DFT results

| Formula | Symmetry | Case | Theory | Volumetric strain [%] |
|---|---|---|---|---|
| BaFe2P2 | I4/mmm | at 10 GPa | PBEsol | -8.373 |